1. zinc-blende AlAs (F-43m), interstitial Ni, in the growth that favours it most, with chemical potentials relative to the elements of -0.35 eV for Ni: r2SCAN with HSE06 band edges (remark: a lower state may be missing; the defect may not keep this charge in a larger cell; not checked against measurements) formation energy at the VBM for charge state -1 4.27 eV
2. YAl₃N₄ (Cm, monoclinic), Zr-on-Y substitution (Zr_Y), chemically ordered alloy, growth conditions giving the lowest formation energy, Δμ(Zr) = -3.08 eV, Δμ(Y) = -2.89 eV with respect to elemental Zr and Y: r2SCAN with HSE06 band edges (remark: the host itself is unstable; the chemical potentials are unsure; not checked against measurements) formation energy at the VBM for charge state +1 -3.01 eV, formation energy at the VBM for charge state -1 4.99 eV, formation energy (EF = Eg/2) -1.16 eV
3. anatase titanium dioxide, Si-on-O substitution (Si_O), under the most favourable growth conditions for the dopant, Δμ_Si = -1.08 eV and Δμ_O = -3.99 eV relative to the elemental phases: r2SCAN with HSE06 band edges + a hydrogenic model with r2SCAN's band mass (remark: not checked against measurements) formation energy at the VBM for charge state +3 -8.54 eV, formation energy at the VBM for charge state +2 -4.95 eV, formation energy at the VBM for charge state +1 -1.33 eV, formation energy at the VBM for charge state 0 2.29 eV
4. 3C-silicon carbide (F4̄3m, cubic), Bi-on-C substitution (Bi_C), under the most favourable growth conditions for the dopant, Δμ_Bi = 0 eV and Δμ_C = -0.59 eV relative to the elemental phases: r2SCAN with HSE06 band edges + a hydrogenic model with r2SCAN's band mass (remark: not converged with the cell's size; not checked against measurements) formation energy at the VBM for charge state 0 8.87 eV
5. rutile magnesium fluoride (P4₂/mnm, tetragonal), P interstitial defect (Pᵢ), using elemental reference phases for the atomic chemical potentials: HSE06 (remark: a lower state may be missing; not checked against measurements) formation energy at the VBM for charge state -1 14.00 eV, formation energy at the VBM for charge state -3 30.48 eV
6. indium gallium zinc oxide (ZnInGaO₄) (R3m, rhombohedral), Ir-on-Ga substitution (Ir_Ga), under the most favourable growth conditions for the dopant, Δμ_Ir = 0 eV and Δμ_Ga = -3.27 eV relative to the elemental phases: r2SCAN with HSE06 band edges (remark: an unsure finite-size correction; not checked against measurements) formation energy at the VBM for charge state +3 -0.68 eV
7. 2H-molybdenum ditelluride (P6₃/mmc, hexagonal), P-on-Te substitution (P_Te), under the most favourable growth conditions for the dopant, Δμ_P = -0.53 eV and Δμ_Te = 0 eV relative to the elemental phases: r2SCAN+rVV10 with HSE06 band edges (remark: not checked against measurements) formation energy at the VBM for charge state 0 1.36 eV, formation energy at the VBM for charge state -1 1.64 eV, formation energy (EF = Eg/2) 1.04 eV
8. tetragonal lead titanate (P4mm, tetragonal), Na-on-Pb substitution (Na_Pb), under the most favourable growth conditions for the dopant, Δμ_Na = -2.38 eV and Δμ_Pb = -1.43 eV relative to the elemental phases: r2SCAN with HSE06 band edges + a hydrogenic model with r2SCAN's band mass (remark: not checked against measurements) formation energy at the VBM for charge state 0 1.31 eV
9. hawleyite (cadmium sulfide), Fe-on-Cd substitution (Fe_Cd), under the most favourable growth conditions for the dopant, Δμ_Fe = 0 eV and Δμ_Cd = -0.5 eV relative to the elemental phases: r2SCAN with HSE06 band edges (remark: not checked against measurements) formation energy at the VBM for charge state +1 -0.87 eV, formation energy at the VBM for charge state 0 0.32 eV, formation energy at the VBM for charge state -1 3.08 eV, formation energy (EF = Eg/2) 0.18 eV
10. zincblende aluminum phosphide (F4̄3m, cubic), C interstitial defect (Cᵢ), using elemental reference phases for the atomic chemical potentials: HSE06 (remark: a lower state may be missing; not checked against measurements) formation energy at the VBM for charge state -2 8.46 eV
11. alpha-arsenic triselenide, Hf-on-As substitution (Hf_As), at the 4e position coordinated by 3 Se atoms, mean bond length 2.42 Å, using elemental reservoirs: HSE06 (remark: a hybrid suits this metal reservoir poorly; not checked against measurements) formation energy at the VBM for charge state -3 3.45 eV
12. germanium (Ge), Pd substitutional (Pd_Ge), under the most favourable growth conditions for the dopant, Δμ_Pd = -0.84 eV and Δμ_Ge = 0 eV relative to the elemental phases: r2SCAN with HSE06 band edges (remark: an unsure finite-size correction; the defect may not keep this charge in a larger cell; not checked against measurements) formation energy at the VBM for charge state -3 4.24 eV
13. gallium nitride (GaN), Pd-on-Ga substitution (Pd_Ga), under the most favourable growth conditions for the dopant, Δμ_Pd = -1.05 eV and Δμ_Ga = -0.27 eV relative to the elemental phases: r2SCAN with HSE06 band edges (remark: not checked against measurements) formation energy at the VBM for charge state +2 4.83 eV, formation energy at the VBM for charge state +1 5.20 eV, formation energy at the VBM for charge state 0 6.00 eV, formation energy at the VBM for charge state -1 8.27 eV, formation energy at the VBM for charge state -2 11.35 eV, formation energy (EF = Eg/2) 6.00 eV
14. alpha-tin monoxide (P4/nmm, tetragonal), K interstitial defect (Kᵢ), best-case growth conditions for incorporation, μ_K = -1.5 eV with the elemental standard state as zero: r2SCAN+rVV10 with HSE06 band edges + a hydrogenic model with r2SCAN's band mass (remark: an unsure finite-size correction; a lower state may be missing; not converged with the cell's size; not checked against measurements) formation energy at the VBM for charge state 0 4.07 eV
15. beta-silicon nitride, Au-on-Si substitution (Au_Si), under the most favourable growth conditions for the dopant, Δμ_Au = 0 eV and Δμ_Si = -1.6 eV relative to the elemental phases: r2SCAN with HSE06 band edges (remark: not converged with the cell's size; not checked against measurements) formation energy at the VBM for charge state +1 8.37 eV, formation energy at the VBM for charge state 0 9.07 eV, formation energy at the VBM for charge state -1 10.63 eV, formation energy at the VBM for charge state -2 13.23 eV, formation energy (EF = Eg/2) 7.46 eV
16. rutile germanium dioxide, Mg interstitial defect (Mgᵢ), best-case growth conditions for incorporation, μ_Mg = -3.58 eV with the elemental standard state as zero: r2SCAN with HSE06 band edges (remark: a lower state may be missing; not checked against measurements) formation energy at the VBM for charge state +2 -1.74 eV, formation energy (EF = Eg/2) 2.02 eV
17. HfZrO4 (P21), In on Zr's site, an ordered alloy, in the growth that favours it most, with chemical potentials relative to the elements of -2.98 eV for In and -9.04 eV for Zr: r2SCAN with HSE06 band edges + a polaron self-interaction correction (remark: not checked against measurements) formation energy at the VBM for charge state 0 1.93 eV
18. 2H-molybdenum diselenide, Zr-on-Mo substitution (Zr_Mo), using elemental reference phases for the atomic chemical potentials: HSE06 (remark: a lower state may be missing; a hybrid suits this metal reservoir poorly; not checked against measurements) formation energy at the VBM for charge state 0 -0.86 eV
19. beta-molybdenum disilicide (P6₂22, hexagonal), S-on-Si substitution (S_Si), under the most favourable growth conditions for the dopant, Δμ_S = -1.29 eV and Δμ_Si = -0.49 eV relative to the elemental phases: r2SCAN with HSE06 band edges (remark: an unsure finite-size correction; the defect may not keep this charge in a larger cell; not checked against measurements) formation energy at the VBM for charge state -4 5.77 eV
20. zincblende boron nitride, Mo interstitial defect (Moᵢ), best-case growth conditions for incorporation, μ_Mo = 0 eV with the elemental standard state as zero: r2SCAN with HSE06 band edges (remark: a lower state may be missing; an unsure finite-size correction; not checked against measurements) formation energy at the VBM for charge state +4 12.14 eV, formation energy at the VBM for charge state +3 12.04 eV, formation energy at the VBM for charge state +2 13.71 eV
21. monoclinic hafnium oxide, Mg interstitial defect (Mgᵢ), best-case growth conditions for incorporation, μ_Mg = -0.28 eV with the elemental standard state as zero: r2SCAN with HSE06 band edges (remark: a lower state may be missing; not checked against measurements) formation energy at the VBM for charge state +2 -5.58 eV, formation energy (EF = Eg/2) 0.11 eV
22. alpha-gallium oxide (R3̄c, rhombohedral), P-on-O substitution (P_O), under the most favourable growth conditions for the dopant, Δμ_P = -0.71 eV and Δμ_O = -3.23 eV relative to the elemental phases: r2SCAN with HSE06 band edges (remark: not checked against measurements) formation energy at the VBM for charge state +3 -4.19 eV, formation energy at the VBM for charge state +2 -0.65 eV, formation energy at the VBM for charge state +1 1.61 eV, formation energy at the VBM for charge state 0 5.12 eV, formation energy at the VBM for charge state -1 8.24 eV
23. rutile tin dioxide (P4₂/mnm, tetragonal), As-on-O substitution (As_O), under the most favourable growth conditions for the dopant, Δμ_As = -0.01 eV and Δμ_O = -2.73 eV relative to the elemental phases: r2SCAN with HSE06 band edges (remark: a lower state may be missing; not checked against measurements) formation energy at the VBM for charge state +1 2.08 eV, formation energy at the VBM for charge state 0 4.72 eV
24. wurtzite ZnO (P63mc), P on O's site, in the growth that favours it most, with chemical potentials relative to the elements of -0.73 eV for P and -3.28 eV for O: r2SCAN with HSE06 band edges (remark: an unsure finite-size correction; not checked against measurements) formation energy at the VBM for charge state +4 -2.40 eV, formation energy at the VBM for charge state +3 -1.08 eV
25. ordered Ge₀.₂₅Si₀.₇₅ (P4̄m2, tetragonal), Co-on-Ge substitution (Co_Ge), chemically ordered alloy, growth conditions giving the lowest formation energy, Δμ(Co) = -1.23 eV, Δμ(Ge) = 0 eV with respect to elemental Co and Ge: r2SCAN with HSE06 band edges (remark: not checked against measurements) formation energy at the VBM for charge state +1 2.85 eV, formation energy at the VBM for charge state 0 3.06 eV, formation energy at the VBM for charge state -1 3.73 eV, formation energy at the VBM for charge state -2 4.99 eV, formation energy (EF = Eg/2) 3.06 eV
26. α-beryllium oxide, Si-on-O substitution (Si_O), under the most favourable growth conditions for the dopant, Δμ_Si = 0 eV and Δμ_O = -5.95 eV relative to the elemental phases: r2SCAN with HSE06 band edges (remark: an unsure finite-size correction; not checked against measurements) formation energy at the VBM for charge state +4 -8.03 eV, formation energy at the VBM for charge state +3 -3.21 eV
27. tantalum(V) nitride (Ta₃N₅) (Cmcm, orthorhombic), Nb-on-Ta substitution (Nb_Ta), 8f Wyckoff site, 6 N neighbours at a mean 2.09 Å, Δμ_Nb = -1.68 eV, Δμ_Ta = -1.68 eV: r2SCAN with HSE06 band edges (remark: a lower state may be missing; not checked against measurements) formation energy at the VBM for charge state 0 0.53 eV, formation energy (EF = Eg/2) 0.53 eV
28. cubic calcium fluoride, La-on-Ca substitution (La_Ca), under the most favourable growth conditions for the dopant, Δμ_La = 0 eV and Δμ_Ca = -0.7 eV relative to the elemental phases: r2SCAN with HSE06 band edges (remark: not checked against measurements) formation energy at the VBM for charge state +1 -6.85 eV, formation energy (EF = Eg/2) -2.12 eV
29. tellurantimony (antimony telluride), Cr interstitial defect (Crᵢ), best-case growth conditions for incorporation, μ_Cr = -0.82 eV with the elemental standard state as zero: r2SCAN+rVV10 with HSE06 band edges (remark: an unsure finite-size correction; a lower state may be missing; not checked against measurements) formation energy at the VBM for charge state +1 1.19 eV, formation energy (EF = Eg/2) 1.41 eV
30. monoclinic ZrO2 (P21/c), Na on Zr's site, in the growth that favours it most, with chemical potentials relative to the elements of -2.26 eV for Na and -9.04 eV for Zr: r2SCAN with HSE06 band edges (remark: not checked against measurements) formation energy at the VBM for charge state -1 5.91 eV
31. 2H-molybdenum disulfide (P6₃/mmc, hexagonal), Si-on-Mo substitution (Si_Mo), under the most favourable growth conditions for the dopant, Δμ_Si = -0.26 eV and Δμ_Mo = -0.98 eV relative to the elemental phases: r2SCAN+rVV10 with HSE06 band edges (remark: not checked against measurements) formation energy at the VBM for charge state 0 3.51 eV, formation energy at the VBM for charge state -1 3.97 eV, formation energy at the VBM for charge state -2 4.79 eV, formation energy (EF = Eg/2) 3.23 eV
32. zincblende Ge₀.₅Si₀.₅, Gd-on-Si substitution (Gd_Si), using elemental reference phases for the atomic chemical potentials: HSE06 (remark: not converged with the cell's size; the guest's 4f shell is frozen; not checked against measurements) formation energy at the VBM for charge state +1 1.67 eV, formation energy at the VBM for charge state 0 2.02 eV